Vanadium (V, which isn't a vacancy) on Hf's site in monoclinic HfO2 in P21/c (charge -2, spin 3/2, about C1 symmetry, nucleus: O with 2 Hf at 1.98 to 2.06 Å and 1 V at 2.15 Å, 2.15 Å from the atom with the most spin) was studied in r2SCAN on HSE06 geometries (remark: in a test radical the isotropic part was over 25% off the all-electron value), where its Fermi contact hyperfine coupling a_iso of ¹⁷O equals 1.12 MHz and its uniaxial hyperfine constant b of the oxygen-17 nucleus (A∥ = a + 2b) equals -0.22 MHz.
An Y-on-Zr substitution complexed with a Hf-on-Zr substitution in m-ZrO2 (charge +1, spin 1, about C1 symmetry, nucleus: O with 2 Zr at 2.12 to 2.14 Å, 1 O at 2.26 Å and 1 Y at 2.26 Å, 2.65 Å from the atom with the most spin) was studied in r2SCAN on HSE06 geometries (remark: in a test radical the isotropic part was over 25% off the all-electron value), where its Fermi contact hyperfine coupling a_iso of ¹⁷O equals -42.3 MHz and its uniaxial hyperfine constant b of the oxygen-17 nucleus (A∥ = a + 2b) equals -36.0 MHz.